Calculated properties

crystal	space group	case	functional	remark	surface energy γ [J m⁻²]
ScZnSn	Pnma, orthorhombic	(100) slab, 13.3 Å thick layer	HSE06	doubtful: it includes the strain energy of another functional's geometry	1.24
Y3Co2Sn3	C2/m, monoclinic	(010) slab, 6.5 Å thick layer	MACE-MPA-0 (machine-learned potential)	-	1.35
RhCo2Ni2Al5	P4/mmm	(101) surface, 5.6 Å film	PBEsol+SOC	-	2.67
La3NiSn	P6_3/mmc, hexagonal	(10-10) slab, 12.8 Å thick layer	PBEsol	-	0.70